r2SCAN gives monoclinic K5RbBr6 in C2/m an electron effective mass m* of 0.38 m_0.

PBE+U predicts that monoclinic MnCo2Sr5O10 in Cm has a net magnetization of 0.61 μ_B/atom.